According to constrained RPA (on r2SCAN's bands without spin), NbO<sub>6</sub>Sr<sub>2</sub>Zr [P2<sub>1</sub>/c, #14] (bands: r2scan) has a repulsion U in the frontier d bands by constrained RPA of 2.6 eV, a Hund's coupling J in the frontier d bands by constrained RPA of 0.23 eV, a ratio U/W of the frontier d bands by constrained RPA of 1.53 and a ratio of the cost of moving an electron between two ions to its orbitals' spread by hopping of 1.20.
According to constrained RPA (on r2SCAN's bands without spin), monoclinic TiICl<sub>2</sub> [C2/m] (bands: r2scan) has a repulsion U in the frontier d bands by constrained RPA of 3.6 eV, a Hund's coupling J in the frontier d bands by constrained RPA of 0.39 eV, a ratio U/W of the frontier d bands by constrained RPA of 4.24 and a ratio of the cost of moving an electron between two ions to its orbitals' spread by hopping of 3.24.
According to constrained RPA (on PBEsol's bands without spin), V4SeS8I4 [P4/nmm] (bands: pbesol) has a repulsion U in the frontier d bands by constrained RPA of 1.5 eV, a ratio U/W of the frontier d bands by constrained RPA of 2.14 and a ratio of the cost of moving an electron between two ions to its orbitals' spread by hopping of 1.91.
According to constrained RPA (on PBEsol's bands without spin), CsF<sub>3</sub>OV [P4mm, #99] has a repulsion U in the frontier d bands by constrained RPA of 5.4 eV, a ratio U/W of the frontier d bands by constrained RPA of 3.94 and a ratio of the cost of moving an electron between two ions to its orbitals' spread by hopping of 4.03.
According to constrained RPA (on r2SCAN's bands without spin), CdI2-type titanium dichloride [P-3m1, #164] (bands: r2scan) has a repulsion U in the frontier d bands by constrained RPA of 4.7 eV, a Hund's coupling J in the frontier d bands by constrained RPA of 0.41 eV, a ratio U/W of the frontier d bands by constrained RPA of 3.36 and a ratio of the cost of moving an electron between two ions to its orbitals' spread by hopping of 2.35.
According to constrained RPA (on PBEsol's bands without spin), BaCoO<sub>2</sub> [P3<sub>1</sub>21, #152] has a repulsion U in the frontier d bands by constrained RPA of 4.3 eV, a Hund's coupling J in the frontier d bands by constrained RPA of 0.47 eV, a ratio U/W of the frontier d bands by constrained RPA of 2.19 and a ratio of the cost of moving an electron between two ions to its orbitals' spread by hopping of 1.71.
According to constrained RPA (on PBEsol's bands without spin), CsF<sub>4</sub>Ti [P4/mmm, #123] has a repulsion U in the frontier d bands by constrained RPA of 6.7 eV, a Hund's coupling J in the frontier d bands by constrained RPA of 0.48 eV, a ratio U/W of the frontier d bands by constrained RPA of 4.95 and a ratio of the cost of moving an electron between two ions to its orbitals' spread by hopping of 5.07.
According to constrained RPA (on PBEsol's bands without spin), F<sub>6</sub>Fe<sub>2</sub>Pb [C2/c, #15] has a repulsion U in the frontier d bands by constrained RPA of 6.2 eV, a Hund's coupling J in the frontier d bands by constrained RPA of 0.59 eV and a ratio U/W of the frontier d bands by constrained RPA of 4.17.
According to constrained RPA (on PBEsol's bands without spin), Sr2ScRuO6 [C2/m] has a repulsion U in the frontier d bands by constrained RPA of 2.4 eV, a Hund's coupling J in the frontier d bands by constrained RPA of 0.23 eV, a ratio U/W of the frontier d bands by constrained RPA of 1.80 and a ratio of the cost of moving an electron between two ions to its orbitals' spread by hopping of 2.45.
At the constrained RPA (on PBEsol's bands without spin) level, chromium(III) fluoride (CrF<sub>3</sub>) [Fd-3m, #227] shows a repulsion U in the frontier d bands by constrained RPA of 4.6 eV, a Hund's coupling J in the frontier d bands by constrained RPA of 0.49 eV, a ratio U/W of the frontier d bands by constrained RPA of 4.34 and a ratio of the cost of moving an electron between two ions to its orbitals' spread by hopping of 5.22.
According to constrained RPA (on PBEsol's bands without spin), α-FeSO4 [Cmcm] has a repulsion U in the frontier d bands by constrained RPA of 5.3 eV, a Hund's coupling J in the frontier d bands by constrained RPA of 0.57 eV, a ratio U/W of the frontier d bands by constrained RPA of 2.58 and a ratio of the cost of moving an electron between two ions to its orbitals' spread by hopping of 5.52.
According to constrained RPA (on r2SCAN's bands without spin), Rb2CrF5 [P4/mmm] (bands: r2scan) has a repulsion U in the frontier d bands by constrained RPA of 7.4 eV, a Hund's coupling J in the frontier d bands by constrained RPA of 0.55 eV, a ratio U/W of the frontier d bands by constrained RPA of 13.33 and a ratio of the cost of moving an electron between two ions to its orbitals' spread by hopping of 18.50.
At the constrained RPA (on r2SCAN's bands without spin) level, perovskite potassium cobalt fluoride (bands: r2scan) shows a repulsion U in the frontier d bands by constrained RPA of 8.6 eV, a Hund's coupling J in the frontier d bands by constrained RPA of 0.66 eV, a ratio U/W of the frontier d bands by constrained RPA of 2.71 and a ratio of the cost of moving an electron between two ions to its orbitals' spread by hopping of 5.60.
At the constrained RPA (on r2SCAN's bands without spin) level, F<sub>6</sub>MoNaTl<sub>2</sub> [Fm-3m, #225] (bands: r2scan) shows a repulsion U in the frontier d bands by constrained RPA of 4.9 eV, a Hund's coupling J in the frontier d bands by constrained RPA of 0.37 eV, a ratio U/W of the frontier d bands by constrained RPA of 33.74 and a ratio of the cost of moving an electron between two ions to its orbitals' spread by hopping of 39.81.
According to constrained RPA (on PBEsol's bands without spin), AlCuF<sub>6</sub>K [P4mm, #99] (bands: pbesol) has a repulsion U in the frontier d bands by constrained RPA of 8.5 eV, a Hund's coupling J in the frontier d bands by constrained RPA of 0.60 eV, a ratio U/W of the frontier d bands by constrained RPA of 2.88 and a ratio of the cost of moving an electron between two ions to its orbitals' spread by hopping of 4.36.
According to constrained RPA (on r2SCAN's bands without spin), F<sub>6</sub>K<sub>2</sub>MoNa [Fm-3m, #225] (bands: r2scan) has a repulsion U in the frontier d bands by constrained RPA of 6.2 eV, a Hund's coupling J in the frontier d bands by constrained RPA of 0.38 eV, a ratio U/W of the frontier d bands by constrained RPA of 39.23 and a ratio of the cost of moving an electron between two ions to its orbitals' spread by hopping of 47.32.
According to constrained RPA (on r2SCAN's bands without spin), B<sub>2</sub>MgNi<sub>2</sub>O<sub>6</sub> [Pnnm, #58] (bands: r2scan) has a repulsion U in the frontier d bands by constrained RPA of 4.0 eV, a Hund's coupling J in the frontier d bands by constrained RPA of 0.59 eV, a ratio U/W of the frontier d bands by constrained RPA of 3.54 and a ratio of the cost of moving an electron between two ions to its orbitals' spread by hopping of 4.32.